When Y2CuP2O in C2/m is calculated with r2SCAN, the rms displacement at 298 K (Y, a) is 0.074 Å, the rms displacement at 298 K (Y, b) is 0.070 Å, the rms displacement at 298 K (Y, c) is 0.081 Å, the rms displacement at 298 K (Cu, a) is 0.084 Å, the rms displacement at 298 K (Cu, b) is 0.102 Å and the rms displacement at 298 K (Cu, c) is 0.091 Å.

We ran r2SCAN on EuHfS₃ in #62 and found that its rms displacement at 298 K (S, a) is 0.092 Å, its rms displacement at 298 K (S, b) is 0.094 Å and its rms displacement at 298 K (S, c) is 0.097 Å.

When Ba6TeS5 in C2/m is calculated with r²SCAN+rVV10, the rms displacement at 298 K (Ba, a) is 0.105 Å, the rms displacement at 298 K (Ba, b) is 0.105 Å, the rms displacement at 298 K (Ba, c) is 0.105 Å, the rms displacement at 298 K (Te, a) is 0.103 Å, the rms displacement at 298 K (Te, b) is 0.103 Å and the rms displacement at 298 K (Te, c) is 0.104 Å.

When Y₃RuO₇ in #20 is calculated with r2SCAN, the rms displacement at 298 K (O, a) is 0.099 Å, the rms displacement at 298 K (O, b) is 0.085 Å and the rms displacement at 298 K (O, c) is 0.076 Å.

When Ba(NO₃)Cl in #62 is calculated with r2SCAN, the rms displacement at 298 K (Ba, a) is 0.127 Å, the rms displacement at 298 K (Ba, b) is 0.112 Å, the rms displacement at 298 K (Ba, c) is 0.120 Å, the rms displacement at 298 K (N, a) is 0.118 Å, the rms displacement at 298 K (N, b) is 0.122 Å and the rms displacement at 298 K (N, c) is 0.122 Å.

When vanadium antimonate in #14 is calculated with r2SCAN, the rms displacement at 298 K (V, a) is 0.055 Å, the rms displacement at 298 K (V, b) is 0.059 Å, the rms displacement at 298 K (V, c) is 0.057 Å, the rms displacement at 298 K (Sb, a) is 0.050 Å, the rms displacement at 298 K (Sb, b) is 0.050 Å and the rms displacement at 298 K (Sb, c) is 0.048 Å.

When monoclinic lanthanum tantalate in #14 is calculated with r2SCAN, the rms displacement at 298 K (O, a) is 0.087 Å, the rms displacement at 298 K (O, b) is 0.084 Å and the rms displacement at 298 K (O, c) is 0.081 Å.

When MnCr2S4 in C2/m is calculated with r2SCAN, the rms displacement at 298 K (S, a) is 0.081 Å, the rms displacement at 298 K (S, b) is 0.078 Å and the rms displacement at 298 K (S, c) is 0.077 Å.

When BaIn2F8 in C2/m is calculated with r2SCAN, the rms displacement at 298 K (Ba, a) is 0.090 Å, the rms displacement at 298 K (Ba, b) is 0.082 Å, the rms displacement at 298 K (Ba, c) is 0.083 Å, the rms displacement at 298 K (In, a) is 0.070 Å, the rms displacement at 298 K (In, b) is 0.075 Å and the rms displacement at 298 K (In, c) is 0.070 Å.

When CsKYb₂P₂ in #99 is calculated with r²SCAN+rVV10, the rms displacement at 298 K (Cs, c) is 0.139 Å, the rms displacement at 298 K (Cs, perpendicular to c) is 0.183 Å, the rms displacement at 298 K (K, c) is 0.173 Å, the rms displacement at 298 K (K, perpendicular to c) is 0.239 Å, the rms displacement at 298 K (Yb, c) is 0.139 Å and the rms displacement at 298 K (Yb, perpendicular to c) is 0.109 Å.

When thallium(I) perchlorate in #62 is calculated with r2SCAN, the rms displacement at 298 K (Tl, a) is 0.184 Å, the rms displacement at 298 K (Tl, b) is 0.215 Å, the rms displacement at 298 K (Tl, c) is 0.198 Å, the rms displacement at 298 K (Cl, a) is 0.171 Å, the rms displacement at 298 K (Cl, b) is 0.184 Å and the rms displacement at 298 K (Cl, c) is 0.170 Å.

We ran r²SCAN+rVV10 on PbC4NH5S2 in P-1 and found that its rms displacement at 298 K (Pb, a) is 0.145 Å, its rms displacement at 298 K (Pb, b) is 0.166 Å, its rms displacement at 298 K (Pb, c) is 0.124 Å, its rms displacement at 298 K (C, a) is 0.136 Å, its rms displacement at 298 K (C, b) is 0.136 Å and its rms displacement at 298 K (C, c) is 0.129 Å.

We ran r²SCAN+rVV10 on Mg2Ga2Se3S2 in P-3m1 and found that its rms displacement at 298 K (Mg, c) is 0.113 Å, its rms displacement at 298 K (Mg, perpendicular to c) is 0.109 Å, its rms displacement at 298 K (Ga, c) is 0.105 Å, its rms displacement at 298 K (Ga, perpendicular to c) is 0.100 Å, its rms displacement at 298 K (Se, c) is 0.101 Å and its rms displacement at 298 K (Se, perpendicular to c) is 0.096 Å.

When CaCoP2O7 in P-1 is calculated with r²SCAN+U, the rms displacement at 298 K (P, a) is 0.075 Å, the rms displacement at 298 K (P, b) is 0.068 Å, the rms displacement at 298 K (P, c) is 0.070 Å, the rms displacement at 298 K (O, a) is 0.100 Å, the rms displacement at 298 K (O, b) is 0.089 Å and the rms displacement at 298 K (O, c) is 0.092 Å.

We ran r2SCAN on Cu₂ScO₄ in #88 and found that its rms displacement at 298 K (Cu, c) is 0.059 Å, its rms displacement at 298 K (Cu, perpendicular to c) is 0.066 Å, its rms displacement at 298 K (Sc, c) is 0.068 Å, its rms displacement at 298 K (Sc, perpendicular to c) is 0.067 Å, its rms displacement at 298 K (O, c) is 0.067 Å and its rms displacement at 298 K (O, perpendicular to c) is 0.076 Å.

When BaZr₂O₅ in #12 is calculated with r2SCAN, the rms displacement at 298 K (Ba, a) is 0.151 Å, the rms displacement at 298 K (Ba, b) is 0.081 Å, the rms displacement at 298 K (Ba, c) is 0.103 Å, the rms displacement at 298 K (Zr, a) is 0.069 Å, the rms displacement at 298 K (Zr, b) is 0.060 Å and the rms displacement at 298 K (Zr, c) is 0.073 Å.

When Ba₅Tm₈Zn₄O₂₁ in #87 is calculated with r2SCAN, the rms displacement at 298 K (Ba, c) is 0.077 Å, the rms displacement at 298 K (Ba, perpendicular to c) is 0.081 Å, the rms displacement at 298 K (Tm, c) is 0.062 Å, the rms displacement at 298 K (Tm, perpendicular to c) is 0.061 Å, the rms displacement at 298 K (Zn, c) is 0.072 Å and the rms displacement at 298 K (Zn, perpendicular to c) is 0.071 Å.

We ran r2SCAN on β-bismuth niobate and found that its rms displacement at 298 K (O, a) is 0.095 Å, its rms displacement at 298 K (O, b) is 0.095 Å and its rms displacement at 298 K (O, c) is 0.098 Å.

We ran r²SCAN+rVV10 on O'-form phosphorus(V) oxide and found that its rms displacement at 298 K (P, a) is 0.080 Å, its rms displacement at 298 K (P, b) is 0.063 Å, its rms displacement at 298 K (P, c) is 0.073 Å, its rms displacement at 298 K (O, a) is 0.099 Å, its rms displacement at 298 K (O, b) is 0.091 Å and its rms displacement at 298 K (O, c) is 0.096 Å.

When Na₃Ca₂WO₆ in #12 is calculated with r²SCAN+U, the rms displacement at 298 K (Na, a) is 0.121 Å, the rms displacement at 298 K (Na, b) is 0.110 Å, the rms displacement at 298 K (Na, c) is 0.105 Å, the rms displacement at 298 K (Ca, a) is 0.065 Å, the rms displacement at 298 K (Ca, b) is 0.069 Å and the rms displacement at 298 K (Ca, c) is 0.084 Å.

When CaB4O6F2 in P-1 is calculated with r2SCAN, the rms displacement at 298 K (Ca, a) is 0.096 Å, the rms displacement at 298 K (Ca, b) is 0.091 Å, the rms displacement at 298 K (Ca, c) is 0.106 Å, the rms displacement at 298 K (B, a) is 0.078 Å, the rms displacement at 298 K (B, b) is 0.073 Å and the rms displacement at 298 K (B, c) is 0.128 Å.

When ZrTiN₂ in #166 is calculated with r2SCAN, the rms displacement at 298 K (Zr, c) is 0.056 Å, the rms displacement at 298 K (Zr, perpendicular to c) is 0.052 Å, the rms displacement at 298 K (Ti, c) is 0.060 Å, the rms displacement at 298 K (Ti, perpendicular to c) is 0.065 Å, the rms displacement at 298 K (N, c) is 0.060 Å and the rms displacement at 298 K (N, perpendicular to c) is 0.061 Å.

We ran r2SCAN on columbite-type magnesium metavanadate and found that its rms displacement at 298 K (Mg, a) is 0.080 Å, its rms displacement at 298 K (Mg, b) is 0.087 Å, its rms displacement at 298 K (Mg, c) is 0.074 Å, its rms displacement at 298 K (V, a) is 0.065 Å, its rms displacement at 298 K (V, b) is 0.064 Å and its rms displacement at 298 K (V, c) is 0.063 Å.

We ran r2SCAN on Sc₂GeS₄ in #62 and found that its rms displacement at 298 K (Sc, a) is 0.122 Å, its rms displacement at 298 K (Sc, b) is 0.091 Å, its rms displacement at 298 K (Sc, c) is 0.100 Å, its rms displacement at 298 K (Ge, a) is 0.135 Å, its rms displacement at 298 K (Ge, b) is 0.203 Å and its rms displacement at 298 K (Ge, c) is 0.156 Å.